Simulation summary

HSE06-D3(BJ)//r²SCAN+rVV10 gives the reaction H* + H* → H2(g) (recombinative desorption) at neighbouring atoms of two dimers in one row (Si-H and Si-H) on otherwise clean Si(001)-2×1, with one Sb atom just under the site (2.36 nm² cell) (remark: not checked against measurements; its electronic state is in doubt) a ΔE to the non-interacting products (reaction energy) of 2.05 eV, a surface reaction energy excluding product desorption of 1.96 eV and an energy required to desorb the gaseous product of 0.09 eV. RPBE//PBE0-D3(BJ) gives the gas-phase reaction Al(CH3CH(CH3)O)(N(CH3)2)2 → AlH(N(CH3)2)2 + CH3C(CH3)O (remark: not checked against measurements) a 298 K enthalpy of reaction of 116.5 kJ/mol. HSE06 ΔSCF on r²SCAN+rVV10 geometries predicts that a C atom (bonded to H and 2 O) of intact adsorbed HCOOH on a-InGaZnO₄ functionalized with OH at 6.9 groups/nm² (adsorption density 0.86 nm⁻²) (remark: not checked against measurements; one small patch, and a learned potential made the glass; the surface is metastable, as it has a lower form; less sure, as electrons probably drifted into a level that the hole pulls down) has a ΔBE(C 1s) vs. C bonded to H and 2 O in HCOOH(g) of -1.48 eV. B2GP-PLYP-D3(BJ)//ωB97X-D3(BJ) predicts that the loss of SiH₃ from AlH₂(SiH₃) to give AlH₂ in the gas phase (remark: not checked against measurements) has a BDE(0 K) of 2.92 eV. LAK + Landauer transport predicts that the Σ3 (22-1)/(001)[1-10] asymmetric tilt grain boundary in fcc Ag (remark: the same calculation in r2SCAN missed its lab check) has a RA product of 0.118 fΩ m², a mean electron reflectivity seen from the (221̄) grain of 10.7 %, a mean electron reflectivity seen from the (001) grain of 7.92 % and an area-normalized Landauer conductance of 0.7885 ×10¹⁵ S/m². r2SCAN predicts that Sn impurity in ruthenium aluminide (RuAl) [Pm3̄m] (rich conditions defined by equilibrium with the elemental solids or by vacancy formation energies falling to zero, other intermetallic or compound phases disregarded) (remark: this method missed its lab check; this route is in doubt) has an equilibrium activation energy for diffusion by the Al vacancy mechanism, relative to its most stable site (Ru-rich limit) of 5.57 eV and an equilibrium Ea for Al-vacancy-assisted diffusion from the ground-state site, Al-rich of 8.62 eV. r2SCAN gives a complex of a substitutional B atom and a substitutional Zn atom (B_Si–Zn_Si) in silicon (Si) (total magnetic moment 0 μB for q = -1 and 1 μB for q = -2) (remark: the pair isn't bound at some charges; this method missed its lab check) a (2-/-) charge transition level above the VBM of 0.57 eV and a (2-/-) charge transition level below the CBM of 0.20 eV. HSE06 on r²SCAN+rVV10 geometries predicts that Y_Hf–V_O at the head-to-tail 90° (011) DW in o-HfO₂ (Pca21) (a twin that exchanges b and c, by the operation (a,c,b), charge +1, defect at (0, 0, 0) and (0.25, -0.25, -0.25) of the non-polar parent's cell, 3-fold O site, one defect per 74 Å² of wall, wall moving with oxygen staying in its cation tetrahedron) (remark: not checked against measurements; the periodic cell distorts the wall's potential step; the wall slides freely from some places; only estimated from the clean wall's barrier; uncorrected for its images' field, which can attract the wall) has an overall activation energy for the domain wall to cross the defect, easier direction of 0.717 eV and an overall energy barrier for the domain wall to pass the defect, harder direction of 0.719 eV. r²SCAN with semicore states gives an O atom (bonded to 3 In and 1 Zn at 2.08 to 2.26 Å) in amorphous In-Zn mixed oxide with a molar In-to-Zn ratio of 5:1 (melt-quench model no. 2, without defects) (remark: such values missed their lab check; a learned potential made the glass; the sign means little, as η is near 1) a ¹⁷O C_Q of 2.01 MHz. r2SCAN gives a regular Ga-O bond near the interface of amorphous Al2O3 on β-Ga2O3(-201) (1.8 Å into the β-Ga2O3 from interface 1, total charge 0, reaction: Ga-O + H2 → Ga-H + H-O) (remark: one path at one site in one model; an end point may not be fully relaxed; the products have a lower arrangement; not checked against measurements) a barrier height for the reverse reaction of 0.21 eV. harmonic transition-state theory on optB88-vdW//rev-vdW-DF2 predicts that the reaction Mo(CH2CHCH2)Cp(CO)2* + H* → MoCp(CO)2* + CH3CHCH2* on Mo(111) (remark: the same calculation in rev-vdW-DF2 missed its lab check on barriers; the path may rise further; only an estimate, as no saddle converged) has a 200 °C forward rate constant per site at unit coverages, log10(k/s⁻¹) of 4.6, a 300 °C forward rate constant per site at unit coverages, log10(k/s⁻¹) of 6.2, a 400 °C forward rate constant per site at unit coverages, log10(k/s⁻¹) of 7.4 and a common logarithm of the rate constant of the back reaction in s⁻¹ per site, at 300 °C and unit coverages of -4.5. PBE0-D3(BJ)//ωB97X-D3(BJ) gives gaseous Ni(CO)(CNMe) (name: carbonyl(methyl isocyanide)nickel) (remark: not checked against measurements; the double hybrid and the other functionals disagree) a VIE of 6.48 eV and an adiabatic ionisation energy of 6.35 eV. ωB97M-V/SMD//B3LYP-D4 with no outer waters predicts that the aqueous species Ru(NO₃)(H₂O)₅⁺ (octahedral, singlet, ligand bound by 1 O; ligand, in any protonation state: nitrate) has a q_IAO(Ru) of 0.93 e, an IAO-derived net charge of bound NO₃ of -0.76 e, a mean net charge per inner-sphere water molecule in the intrinsic atomic orbital basis of 0.17 e and a maximum hydrogen IAO charge of 0.436 e. ωB97X-D3(BJ) gives gaseous GaHCl2 (name: dichlorohydridogallium) a zero-point energy of 0.260 eV. ωB97M-V//ωB97X-D3(BJ) predicts that the gas-phase dissociation InCl(AsH3) → In(AsH3) + Cl (remark: not checked against measurements) has a BDE(0 K) of 4.56 eV. HSE06 predicts that F on O's site in amorphous In-Ga-Zn oxide (In:Ga:Zn = 1:1:4) (at an O site originally bonded to Zn at 1.97 Å, Zn at 1.97 Å, In at 2.08 Å, In at 2.48 Å, Fermi level at the conduction band minimum, against ½F2 and ½O2) (remark: a learned potential made the glass; not checked against measurements; one site in one model) has a formation energy in charge state +1 of -1.22 eV and a formation energy in charge state -1 of 0.59 eV. LC-ωPBE-D3(BJ)/SMD//B3LYP-D4 with no outer waters predicts that the reaction [TaF₂(OH)₃(H₂O)] + HF ⇌ [TaF₃(OH)₂(H₂O)] + H₂O in aqueous solution (remark: not checked against measurements, and ωB97M-V/SMD's mean absolute error on binding constants is 8.1 log units) has a common logarithm of the reaction equilibrium constant at 25 °C of 6.4. r2SCAN predicts that (Mg, Hf)-codoped w-AlN with Mg on 16.7% and Hf on 16.7% of cation sites ((0001) layer biaxially strained by -1%, one Al₃₂Mg₈Hf₈N₄₈ quasirandom cell, no configurational averaging) (remark: the same calculation in r2SCAN+rVV10 missed its lab check) has an electromechanical coupling coefficient k_t² of 12.9 %. rev-vdW-DF2 predicts that the reaction SiI2N(CH3)2* → N(CH3)2* + SiI2* on Si-terminated tetragonal WSi2(112) has a TS N···Si distance (bond cleavage) of 2.59 Å, a transition-state imaginary-mode wavenumber with immobile slab atoms, sign dropped of 44 cm^-1, a net QTAIM charge on the adsorbate in the transition state of -0.66 e and a ΔE_ZPE‡ for the forward reaction of -0.04 eV. RPA+rSE@PBEsol//r²SCAN+rVV10 gives pyridine adsorbed on α-cristobalite SiO2(101) with 2.4 OSiMe3 and 2.4 OH per nm² (non-dissociative adsorption, θ = 0.61 nm⁻²) (remark: not checked against measurements; one of several forms of this termination) a binding energy to the surface (negative if bound) of -0.74 eV. PBE0-D3(BJ)//ωB97X-D3(BJ) predicts that the electron-impact fragmentation of Nb(O)H₃ gas into a rearranged Nb(O)H₂⁺ cation and the atomic anion H⁻ (remark: not checked against measurements; a ground state's spin is unsure) has a 0 K thermochemical threshold energy of 10.07 eV. harmonic transition-state theory on r²SCAN+rVV10//rev-vdW-DF2 predicts that CHNH* → CNH* + H* on the Mo/Si-terminated (110) surface of tetragonal MoSi₂ (remark: the same calculation in rev-vdW-DF2 missed its lab check on barriers; a much lower path may exist) has a lg(k_fwd/s⁻¹) at 200 °C of -1.7, a lg(k_fwd/s⁻¹) at 300 °C of 1.4, a lg(k_fwd/s⁻¹) at 400 °C of 3.5 and a common logarithm of the rate constant of the back reaction in s⁻¹ per site, at 300 °C and unit coverages of 8.2. rev-vdW-DF2 gives the reaction Al(CH3CH(CH2)CH3)2(N(CH3)2)* → Al(CH3CH(CH2)CH3)2* + N(CH3)2* on Al/Sc-terminated Al3Sc(111) a TS Al···N distance (bond cleavage) of 2.90 Å, a transition-state imaginary-mode wavenumber with immobile slab atoms, sign dropped of 102 cm^-1 and a ΔE_ZPE‡ for the forward reaction of -0.04 eV. rev-vdW-DF2//r²SCAN+rVV10 gives the reaction [C6H17N2Si]* + HfCl4 → Cl* + [C6H17N2Si]HfCl3* at a full inhibitor layer of bis(dimethylamino)dimethylsilane (bound by SiMe2(NMe2)2 → SiC6H17N2* + ½ H2; 1.9 per nm²) on bare Ru(0001) (1.57 nm² cell) (remark: not checked against measurements; from a constrained structure, not a true saddle; the constraint may raise the top) an energy of the transition state with respect to the separated reactants of 0.41 eV and a surface reaction barrier starting from the adsorbed state of 1.04 eV.